{"compound": "a-InGaO (In:Ga = 1:1)", "system": "O atom (bonded to 2 In and 1 Ga; 3.01 Å from the defect) at an O vacancy holding two H (charge +2; as one H on metal and a hydroxyl; the missing O was bonded to 2 In and 2 Ga; nearest metals Ga at 2.0 Å, In at 2.3 Å, Ga at 2.3 Å, In at 3.0 Å and In at 3.3 Å)", "method": "HSE06 on r2SCAN geometries", "remark": "such values missed their lab check; a learned potential made the glass", "quadrupole coupling C_Q of ¹⁷O [MHz]": 5.11}
{"compound": "transition state for the gas-phase ligand-exchange reaction NbBr₅ + SiCl₄ → NbBr₄Cl + SiBrCl₃", "system": "on the singlet potential energy surface", "method": "ωB97X-D3(BJ)", "Nb-Br distance (breaking bond) [Å]": 2.66, "Nb-Br Mayer bond order (breaking bond)": 0.67, "Si-Cl distance (breaking bond) [Å]": 2.29, "Si-Cl Mayer bond order (breaking bond)": 0.72, "Nb-Cl distance (forming bond) [Å]": 2.56, "Nb-Cl Mayer bond order (forming bond)": 0.61}
{"compound": "MgO", "space_group": "Fm3̄m", "system": "gallium–nitrogen complex (Ga_Mg–N_O), charge +1, spin 1/2, about C2v symmetry, nucleus: O with 6 Mg at 2.10 to 2.14 Å, 2.92 Å from the atom with the most spin, mean of 2 alike", "method": "HSE06", "isotropic ¹⁷O hyperfine coupling a [MHz]": -11.5, "axial ¹⁷O hyperfine coupling b (A∥ = a + 2b) [MHz]": -8.37, "quadrupole coupling eQVzz/h of ¹⁷O [MHz]": -0.90, "field-gradient asymmetry η": 0.32, "net spin on the atom (in its Voronoi cell) [electrons]": 0.048, "net s spin on the atom (in its PAW sphere) [electrons]": 0.002}
{"compound": "Pt_1 on Zr(0001)", "method": "PBEsol", "distance to the nearest Zr atom (at its lowest site) [Å]": 2.59, "height above the clean surface's outermost atom (at its lowest site) [Å]": 1.78, "magnitude of its Hirshfeld spin moment (at its lowest site) [μB]": 0.00}
{"compound": "product complex of the gas-phase protolysis Rh(C2H4)2(acac) + HBr → Rh(C2H4)2Br + Hacac", "system": "singlet; Hacac: acetylacetone (enol), acac: acetylacetonate", "method": "ωB97X-D3(BJ)", "H-O distance (bond that the reaction forms) [Å]": 1.00, "H-O Mayer bond order (bond that the reaction forms)": 0.90}
{"compound": "clean (100) surface of iridium", "system": "recoil ejection of Ir from the surface, 1.18 nm² cell at 0 K, one run after an energy transfer of 9.032 eV knocks the outermost Ir outward along the normal, initially 8 Ir–Ir bonds to the surface", "method": "r2SCAN molecular dynamics", "gain in potential energy (at 187.58 fs) [eV]": 7.74, "gain in potential energy (at 247.58 fs) [eV]": 7.91}
{"compound": "SiHCl3 adsorbed on fluorinated anatase TiO2(101), with 5.2 terminal F and 5.2 bridging F per nm²", "system": "coverage 0.86 per nm², intact", "method": "r2SCAN+rVV10", "remark": "not checked against measurements", "adsorption energy (negative if bound) [eV]": -0.35}
{"compound": "β-Si₃N₄(0001) (NH₂: 6.0 nm⁻², NH: 6.0 nm⁻²)", "system": "etch step (*N)2(*NH)Hf(NH2) + HF(g) → (*N)2(*NH)HfF + NH3(g) (HF replacing NH2; Hf in place of the reacting Si atom; the site also has a dative bond to *NH), computational cell spanning 1.50 nm² in the surface plane", "method": "HSE06-D3(BJ)//r2SCAN+rVV10", "remark": "r2SCAN+rVV10 missed its lab check on barriers; a higher saddle may lie on the way; the saddle covers only a later part of the step; the saddle covers only part of the step; the saddle may be that of another motion", "reverse barrier (from the adsorbed products) [eV]": 0.24}
{"compound": "slab of Si(110) whose top-layer atoms are each capped with one H", "system": "etch step (*Si)(*SiH)2Si• + CHF3(g) → (*Si)(*SiH)2SiF + CHF2(g) (the dangling bond taking F from CHF3), computational cell spanning 1.25 nm² in the surface plane", "method": "r2SCAN+rVV10", "change in the cell's outward dipole (at the transition state, from the surface before the step) [e Å]": 0.17, "Hirshfeld charge of the reacting Si atom (at the transition state) [e]": 0.08, "Hirshfeld charge of the reacting C atom (at the transition state) [e]": 0.23, "Hirshfeld charge of the reacting F atom (at the transition state) [e]": -0.15, "change in the cell's outward dipole (after the step, with any gaseous product gone, from the surface before the step) [e Å]": -0.09}
{"compound": "adsorbate-free cubic-phase TaN(100) with structural distortion", "system": "surface N atom (bonded to 5 Ta, and to Si of the adsorbate; 0.6 Å below the adsorbate-free surface's top heavy atom) beside intact adsorbed Si2H6, at a coverage of 0.65/nm²", "method": "r2SCAN ΔSCF on r2SCAN+rVV10 geometries", "remark": "its lab check passed, but had no case like this; the thin slab distorts; the surface is metastable, as it has a lower form; the slab is probably too thin, so it may be 0.4 eV off; at best metastable, as a reacted form is lower", "core-level N 1s binding energy (from the Fermi level, calibrated to one measured line) [eV]": 397.90, "core-level N 1s binding-energy shift (relative to the substrate's own line) [eV]": -0.52, "initial-state part of the N 1s shift (relative to the substrate's own line) [eV]": -0.74, "final-state (screening) part of the N 1s shift (relative to the substrate's own line) [eV]": 0.22}
{"compound": "interstitial H near the interface of SiO2 on relaxed Si0.25Ge0.75(001)", "system": "distance to interface 2 = 1.5 Å, in a-SiO₂, CN(O) = 1 at q = +1, CN(Si) = 1 at q = -1", "method": "HISS", "remark": "one site in one model; the H stays a proton, with its electrons on the stack's own atoms; its depth differs with its charge; the same calculation in HSE06 missed its lab check", "transition level above valence band of Si0.25Ge0.75 (0/-1) [eV]": 0.88}
{"compound": "NH₃-aided B-O hydrolysis step in the aqueous etching of borosilicate glass (cluster model B(OH)F-OSi(OH)₃)", "system": "microsolvated by 3 extra waters, 1 mol/L etchant, associative route", "method": "LC-ωPBE-D3(BJ)/SMD//B3LYP-D4", "remark": "this method missed its lab check; the change with temperature is unreliable", "log10 of the Eyring rate per bond in s⁻¹ (80 °C, 1 mol/L of etchant)": 4.2}